We ran PBEsol on a (001) thin film of Ba2Sr2Zn (about 13 Å thick (on the ordered crystal's own axes), with Eu for the outermost Sr) and found that its mean NN distance is 3.701 Å, its geometric thickness (center to center of the outermost atoms) is 9.666 Å and its distance from a substituent to the closest unsubstituted atom of the slab is 4.156 Å.
We ran r2SCAN+D3(BJ)-ATM+SOC on a tellurium atom occupying a bromine lattice site in Ac2PH2Br [#164] (1 in 4) and found that its substitutional energy is 2.13 eV.
When VW8 (100) [#139] (9.4 Å film) is calculated with r2SCAN, the E_surf is 4.31 J/m^2.
We ran r2SCAN on a barium atom occupying a lutetium lattice site in scheelite-type lutetium orthovanadate [#88] (1 in 4) and found that its substitutional energy is 5.17 eV.
When the (110) surface of LaPd2GeSb [P4/nmm] (4.5 Å film) is calculated with r2SCAN, the density of states within about 0.2 eV of the Fermi energy is 0.649 states/eV per atom.
When a titanium atom occupying a palladium lattice site in MnP-type palladium monosilicide [#62] (1 in 16) is calculated with HSE06 (remark: doubtful: it includes the strain energy of another functional's geometry), the substitutional energy is 0.72 eV.
We ran r2SCAN-L on Sc4AuZn3 [#123] and found that its density of states within about 0.4 eV of the Fermi energy is 0.766 states/eV per atom.
We ran r2SCAN on a palladium atom occupying a chromium lattice site (6-fold site) in C14 Laves phase TiCr2 (1 in 24) and found that its density of states within about 0.4 eV of the Fermi energy is 0.745 states/eV per atom.
We ran r2SCAN on wolframite-type gallium niobate (001) (9.9 Å film) and found that its IP is 7.21 eV.
When Cl substituting for O (site 1 of 6) in KNaNb2O6 [Pm] (1 in 24) is calculated with PBEsol (remark: doubtful), the substitutional energy is 2.12 eV.
We ran HSE12s+SOC on the neutral rhodium vacancy in Ca2RhAl3 [#166] (24-atom cell) and found that its density of states within about 0.4 eV of the Fermi energy is 0.419 states/eV per atom.
We ran HSE06 on a silicon atom occupying a carbon lattice site (site 3 of 4) in Hf2TiC3 [#164] (1 in 24) and found that its substitutional energy is 3.75 eV.
When a sulfur atom occupying a selenium lattice site in Ca4SeTe3 [#65] (1 in 4) is calculated with r2SCAN, the unit-cell parameter a is 8.862 Å, the lattice parameter b is 12.52 Å, the c lattice constant is 4.422 Å, the average of the 6 shortest interatomic distances from the doping site is 3.006 Å and the lattice volume change on a per-atom basis is -0.623 %.
We ran HSE06 on BaSnNb2O8 (110) [#12] (10.0 Å film) and found that its electron affinity (EA) is 2.19 eV.
When Co6Al5CdSi3 [#157] (far pair) is calculated with r2SCAN, the density of states within about 0.4 eV of the Fermi energy is 0.596 states/eV per atom.
We ran TASK on the (100) surface of TaNb2Al9 [C2/m] (12.8 Å film) and found that its electron work function is 3.94 eV.